Simulation summary

Compound	Symmetry	Method	Result	measured
CuCdAlS3	Cm	r²SCAN	mass per unit volume 4.05 g/cm3; energy relative to competing phases 28 meV per atom; cohesion energy 3.79 eV atom⁻¹	-
Hf2Zr2O	C2/m	r²SCAN	mass per unit volume 9.87 g/cm3; energy relative to competing phases 29 meV per atom; cohesion energy 6.60 eV atom⁻¹; electronic DOS g(E_F) 0.43 per eV per atom	-
Nb4WSe10	R3m	r2SCAN+rVV10	mass per unit volume 6.75 g/cm3; energy relative to competing phases 13 meV per atom; cohesion energy 5.08 eV atom⁻¹; electronic DOS g(E_F) 0.32 per eV per atom	-
In11S16	P-4m2	r²SCAN	mass per unit volume 4.54 g/cm3; energy relative to competing phases 18 meV per atom; cohesion energy 3.47 eV atom⁻¹; electronic DOS g(E_F) 0.14 per eV per atom	-
Cs2VF6	Cmcm	r2SCAN+U	mass per unit volume 4.35 g/cm3; energy relative to competing phases -38 meV per atom	-
CaTh4As5	Immm	r²SCAN	mass per unit volume 8.21 g/cm3; energy relative to competing phases 6 meV per atom; cohesion energy 5.63 eV atom⁻¹; electronic DOS g(E_F) 0.42 per eV per atom	-
Sr4PdCu3	Pmm2	r²SCAN	mass per unit volume 4.79 g/cm3; energy relative to competing phases 26 meV per atom; cohesion energy 3.06 eV atom⁻¹; electronic DOS g(E_F) 0.45 per eV per atom	-
TbCoSi3	I4mm	r²SCAN	mass per unit volume 6.48 g/cm3; energy relative to competing phases -7 meV per atom; electronic DOS g(E_F) 0.29 per eV per atom	-
SbSiTe3	R-3	r²SCAN	mass per unit volume 5.18 g/cm3; energy relative to competing phases -22 meV per atom; cohesion energy 2.95 eV atom⁻¹	-
Y6IrO12	R-3	r²SCAN	mass per unit volume 5.95 g/cm3; energy relative to competing phases -24 meV per atom; cohesion energy 6.73 eV atom⁻¹	-
Tm3CrO6	R-3	r²SCAN	mass per unit volume 8.50 g/cm3; energy relative to competing phases 18 meV per atom	-
LaIrGeSi2	I4mm	r²SCAN	mass per unit volume 8.14 g/cm3; energy relative to competing phases -8 meV per atom; cohesion energy 5.72 eV atom⁻¹; electronic DOS g(E_F) 0.28 per eV per atom	-
Pr2MoB2O9	P-1	r2SCAN+rVV10	mass per unit volume 5.07 g/cm3; energy relative to competing phases 3 meV per atom	-
Zr3Cu4Si2	P-62m	r²SCAN	mass per unit volume 7.00 g/cm3; energy relative to competing phases -13 meV per atom; cohesion energy 5.23 eV atom⁻¹; electronic DOS g(E_F) 0.37 per eV per atom	-
WRh3	P63/mmc	r²SCAN	mass per unit volume 14.56 g/cm3; energy relative to competing phases -47 meV per atom; cohesion energy 6.35 eV atom⁻¹; electronic DOS g(E_F) 0.77 per eV per atom	-
CaRuB	P4/nmm	vdW-DF3-opt2	mass per unit volume 4.05 g/cm3; energy relative to competing phases -4 meV per atom; electronic DOS g(E_F) 0.58 per eV per atom	-
orthorhombic SrCuO2	-	r²SCAN	mass per unit volume 5.34 g/cm3; energy relative to competing phases -10 meV per atom; cohesion energy 4.78 eV atom⁻¹	density 5.32 g/cm³ (single crystal, X-ray density)
Bi3Te4	R-3m	r2SCAN+rVV10	mass per unit volume 7.78 g/cm3; energy relative to competing phases 69 meV per atom; cohesion energy 2.68 eV atom⁻¹; electronic DOS g(E_F) 0.50 per eV per atom	-
CdSiP2 (cadmium silicon phosphide)	I-42d	optB86b-vdW	mass per unit volume 3.95 g/cm3; energy relative to competing phases -82 meV per atom	density 3.97 g/cm³ (chalcopyrite, pycnometric)
CrTiO4	I4_1/amd	r2SCAN+U	mass per unit volume 5.09 g/cm3; energy relative to competing phases 280 meV per atom	-
Ni3Zn	Pm-3m	r²SCAN	mass per unit volume 9.10 g/cm3; energy relative to competing phases 22 meV per atom; cohesion energy 3.96 eV atom⁻¹; electronic DOS g(E_F) 0.62 per eV per atom	-
Sc3Ni4As4	Immm	r²SCAN	mass per unit volume 6.81 g/cm3; energy relative to competing phases 16 meV per atom; cohesion energy 4.78 eV atom⁻¹; electronic DOS g(E_F) 0.36 per eV per atom	-
V5Si3N	P63/mcm	r²SCAN	mass per unit volume 5.52 g/cm3; energy relative to competing phases 33 meV per atom; cohesion energy 5.46 eV atom⁻¹; electronic DOS g(E_F) 0.65 per eV per atom	-
HgGe2Bi2	I4/mmm	r2SCAN+rVV10	mass per unit volume 8.60 g/cm3; energy relative to competing phases 267 meV per atom; cohesion energy 2.52 eV atom⁻¹; electronic DOS g(E_F) 0.24 per eV per atom	-